Simulation summary

Calculations on an O vacancy with added N near the interface of amorphous SiO2 on amorphous InGaZnO4 (model 2) (0.5 Å into the amorphous InGaZnO4 from interface 2) with HISS (remark: one site in one model; the same calculation in HSE06 missed its lab check) yield a transition level above valence band of amorphous InGaZnO4 (+1/-1) of 1.99 eV.